Calculated properties

When the Ga-In pair (Ga_i–In_Ga) in GaN (gallium(III) nitride) (charge +3, atom: In with 4 N at 2.09 to 2.19 Å, part of the defect) is calculated with r²SCAN, the ground-state Bader charge of In is 1.57 e.
When In interstitial migration in hexagonal VN (vanadium mononitride) (P-6m2) is calculated with r²SCAN, the Bader atomic charge of indium in the transition-state configuration is 1.13 e, the local magnetic moment on In in the transition state is 0 μB, the V_rel (saddle point) is 28.5 Å³, the minimum In-N distance at the transition state is 1.94 angstrom and the minimum In-V distance at the transition state is 2.23 angstrom.